{"formula": "F at the asymmetric 60° grain boundary (-9 3 4)/(-5 -1 20) in C11b MoSi2", "case": "energetically lowest configuration sampled, 3.32 solute atoms per square nanometre", "xc": "r²SCAN", "remark": "not checked against measurements; the solute changed the boundary's structure; a lower structure may exist", "segregation energy from its most stable site in bulk MoSi2 (negative if bound) (mean per solute atom) [eV]": -4.63}
{"formula": "cubic BN", "case": "O_i defect, defect charge +1, spin moment 1 μB, 1×10²⁰ defects per cm³, phonon-electron scattering not included", "xc": "HSE06 (partly with r2SCAN force constants) + T-matrix and Boltzmann transport", "remark": "the same calculation in r2SCAN missed its lab check on dopants that give free carriers; the defect's scattering is probably a little low; leaves out scattering by the defect's spin or reorientation; from a small supercell, whose images affect the defect strongly", "mean phonon-defect scattering rate (3 THz) [ns⁻¹]": 0.12, "mean phonon-defect scattering rate (4 THz) [ns⁻¹]": 0.41, "mean phonon-defect scattering rate (6 THz) [ns⁻¹]": 2.7, "mean phonon-defect scattering rate (8 THz) [ns⁻¹]": 14, "mean phonon-defect scattering rate (12 THz) [ns⁻¹]": 130, "mean phonon-defect scattering rate (16 THz) [ns⁻¹]": 120}
{"formula": "RuCp2 adsorbed on Ru(0001) precovered with 7.5 NH per nm²", "case": "1.59 nm² cell", "xc": "rev-vdW-DF2", "longest Ru-C bond length within the adsorbate [Å]": 2.22, "longest C-C bond length within the adsorbate [Å]": 1.44}
{"formula": "the gas-phase ion-pair formation e⁻ + Al(dmae) → Al⁺ + dmae⁻ + e⁻", "case": "dmae: 2-dimethylaminoethoxo", "xc": "r2SCAN-D4//ωB97X-D3(BJ)", "remark": "not checked against measurements", "thermochemical threshold energy at 0 K [eV]": 9.56}
{"formula": "P42/nmc tetragonal ZrO2, Mg on 3.12% of cation sites, compensating O vacancies on 1.56% of O sites", "case": "epitaxial constraint: polar phase (001), biaxial strain -1%, orientation of lowest energy for this phase, 1 SQS, Zr31MgO63", "xc": "LDA", "remark": "not checked against measurements", "mean optical permittivity": 5.49}
{"formula": "hcp Hf", "case": "DFT-r2SCAN optimised crystal structure", "xc": "HSE06", "ballistic conductance per area (across the (0001) plane) [×10¹⁵ S/m²]": 0.523, "ballistic conductance per area (across the (10-10) plane) [×10¹⁵ S/m²]": 0.490, "ballistic conductance per area (across the (11-20) plane) [×10¹⁵ S/m²]": 0.497, "ballistic conductance per area (across the (10-11) plane) [×10¹⁵ S/m²]": 0.496}
{"formula": "a-Al2O3 (7.2 OH/nm²)", "case": "reaction Hthd → thd* + H* (by O-H scission; Hthd = 2,2,6,6-tetramethyl-3,5-heptanedione (enol)), A = 2.22 nm² per cell", "xc": "rev-vdW-DF2//r2SCAN+rVV10", "remark": "not checked against measurements; one patch of a glass that a learned potential made; the slab has a lower form", "reaction energy (from the separated reactants to the adsorbed products) [eV]": -0.44}
{"formula": "amorphous oxide of In and Ga in the atomic ratio 1:1", "case": "Ga atom (bonded to 4 O; 3.72 Å from the defect) at an O vacancy holding one H (charge +1; as H on metal; the missing O was bonded to 3 In and 1 Ga; nearest metals Ga at 1.8 Å, In at 2.3 Å, In at 2.4 Å, Ga at 3.2 Å and In at 3.3 Å)", "xc": "HSE06 on r2SCAN geometries", "remark": "such values missed their lab check; a learned potential made the glass", "quadrupole coupling C_Q of ⁷¹Ga [MHz]": 9.7}
{"formula": "amorphous InGaZnO4", "case": "O atom (bonded to 2 In, 1 Ga and 1 Zn; 2.61 Å from the defect) at an O vacancy holding two H (charge 0; as two H on metals; the missing O was bonded to 2 Ga and 1 Zn; nearest metals Ga at 1.9 Å, Zn at 2.1 Å, Ga at 2.5 Å, Ga at 3.1 Å and Zn at 3.4 Å)", "xc": "r²SCAN", "remark": "not checked against measurements; a learned potential made the glass; with the core hole its sign may differ", "initial-state O 1s binding-energy shift (relative to its element's mean in the defect-free film) [eV]": -0.11, "initial-state O 1s binding-energy shift (relative to the same atom without the defect) [eV]": -0.15}
{"formula": "single Ti_Si defect in the first atomic layer of Ni/Si-terminated NiSi(010)", "case": "lattice parameters b < a < c", "xc": "rev-vdW-DF2", "remark": "this method missed its lab check on pure metals", "substitution energy (Ti taken from solid Ti, Si returned to solid Si) [eV]": 0.21, "segregation energy (from the like site 5.0 Å deep, negative if this site is favored) [eV]": -0.53}
{"formula": "wurtzite AlN", "case": "v_Al-Y_Al, spin state with total moment 3 μB for defect charge 0 and 2 μB for defect charge -1", "xc": "r2SCAN + one-dimensional multiphonon theory with HSE06 coupling", "remark": "the spin is unsure; other routes probably dominate; depends on where the coupling is taken; such values missed their lab check badly, and real capture can be far faster", "direct multiphonon capture cross-section at 300 K (hole capture at charge -1) [cm²]": 2.6e-16}
{"formula": "CF3⁻ + BH2 fragmentation channel in DEA to gaseous BH2(CF3)", "xc": "CCSD(T)//ωB97X-D3(BJ)", "remark": "not checked against measurements", "thermochemical threshold energy at 0 K [eV]": 2.65}
{"formula": "pristine NiAl(110)", "case": "C atom (bonded to H, 2 C and Hf; one of 5 alike) of intact adsorbed HfCp(NMe2)3, at a coverage of 1.08/nm²", "xc": "PBEsol ΔSCF on r2SCAN+rVV10 geometries", "remark": "its lab check passed, but had no case like this; the hole is probably overscreened in this small cell; a charge-transfer final state, so the main line may lie higher", "core-level C 1s binding energy (from the Fermi level, calibrated to one measured line) [eV]": 285.45}
{"formula": "dicobalt hexacarbonyl tert-butylacetylene adsorbed on α-cristobalite SiO2(101) with 2.4 OSiMe3 and 2.4 OH per nm²", "case": "molecular adsorbate, areal density 0.61 nm⁻²", "xc": "r2SCAN+rVV10", "remark": "one of several forms of this termination", "deformation energy of the surface [eV]": 0.04, "deformation energy of the adsorbate [eV]": 0.02, "interaction energy of the deformed adsorbate and surface [eV]": -0.73, "nonlocal dispersion term of the adsorption energy [eV]": -0.57}
{"formula": "amorphous In2O3", "case": "In atom (bonded to 5 O at 2.05 to 2.23 Å), quenched structure 3, no defects", "xc": "r2SCAN with semicore states", "remark": "such values missed their lab check, which had only other elements; a learned potential made the glass", "quadrupole coupling C_Q of ¹¹⁵In [MHz]": 130}
{"formula": "dissociation of TiO(OH)⁺ into TiO⁺ and OH in the gas phase", "xc": "ωB97M-V//ωB97X-D3(BJ)", "remark": "not checked against measurements", "dissociation energy at 0 K [eV]": 4.23}
{"formula": "CH2CH* fragmentation step giving CH2* + CH* on an Al3Sc(111) slab with an Al/Sc mixed termination", "xc": "rev-vdW-DF2", "remark": "this method missed its lab check", "activation barrier from the adsorbed reactant [eV]": 0.97}
{"formula": "monoclinic HfO2", "sg": "P21/c, #14", "case": "Ta_i defect, spin state with total moment 0 μB for defect charge +5 and 1 μB for defect charge +4", "xc": "r²SCAN", "remark": "the same atoms are lower as another defect; an unsure charge correction; such values missed their lab check", "emission width at 0 K (electron capture at charge +5) [eV]": 0.50}
{"formula": "ZrSi2", "sg": "Cmcm, #63", "case": "Al_Zr defect", "xc": "r²SCAN", "remark": "not checked against measurements", "formation energy relative to that of Al's most stable site (extreme Zr-rich limit, where a native defect costs no energy) [eV]": 4.48, "formation energy relative to that of Al's most stable site (extreme Si-rich limit, where a native defect costs no energy) [eV]": 0.00, "formation energy relative to that of Al's most stable site (chemical potentials midway between their two extremes) [eV]": 2.13}
{"formula": "tetragonal (P42/nmc) Hf0.5Zr0.5O2 doped with 37.5 at.% Sn (cation basis)", "case": "no applied stress, one SQS realization with cell contents Sn12Hf10Zr10O64", "xc": "r2SCAN+rVV10", "remark": "this method missed its lab check; the tetragonal cell is distorted, and is tetragonal only on average; the cell is held, and may deform if free; linear only in small fields", "mean static permittivity (at fixed strain)": 43.1, "lowest principal static permittivity (at fixed strain)": 15.6, "middle principal static permittivity (at fixed strain)": 48.3, "highest principal static permittivity (at fixed strain)": 65.6}
{"formula": "monoclinic Ga2O3", "case": "N_O-N_O, charge 0, on the O site with 3 Ga at 1.84 to 1.94 Å, atom: Ga with 3 O at 1.84 to 1.87 Å and 1 N at 1.94 Å, 1.9 Å from the defect", "xc": "PBEsol ΔSCF on r2SCAN geometries", "remark": "such values missed their lab check, which had only other elements", "core-level Ga 2p binding-energy shift (relative to the same site in the perfect crystal) [eV]": -0.06, "core-level Ga 2p binding-energy shift (relative to the mean over Ga's sites in the perfect crystal) [eV]": 0.01}
{"formula": "clean Si(001)-2×1, strained by +3.0% in its plane, with its top layer of As", "case": "reaction 2 As (top layer) → As2(g) + a dimer vacancy (desorption of a group V dimer) at the two atoms of one dimer (bare As and bare As), 2.51 nm² cell", "xc": "RPBE//r2SCAN+rVV10", "remark": "not checked against measurements; for the first to leave a perfect terrace; no saddle was found", "activation barrier [eV]": 5.26}
{"formula": "the gas-phase ligand exchange TaBr5 + SiH2Cl2 → TaBr4Cl + SiH2BrCl", "xc": "PW6B95-D3(BJ)//ωB97X-D3(BJ)", "remark": "not checked against measurements", "reaction enthalpy at 298 K [kJ/mol]": 3.6}
{"formula": "amorphous Ga-Zn oxide (Ga:Zn = 2:1)", "case": "Ga atom (bonded to 4 O; 2.76 Å from the defect) at interstitial H (charge +1; as a hydroxyl; nearest metals Ga at 2.2 Å, Ga at 2.3 Å, Ga at 2.6 Å, Ga at 2.8 Å and Ga at 3.4 Å)", "xc": "LAK on r2SCAN geometries", "remark": "such values missed their lab check; a learned potential made the glass", "quadrupole coupling C_Q of ⁷¹Ga [MHz]": 28.0}